Calculated properties

* Rb₂K₂Na₄Se₃S (I4mm, tetragonal): ωB97X (remark: doubtful: it includes the strain energy of another functional's geometry) energy of mixing ΔE_mix (reference states: RbKNa₂Se₂ and RbKNa₂S₂, both in space group P4mm) 4.106 meV per atom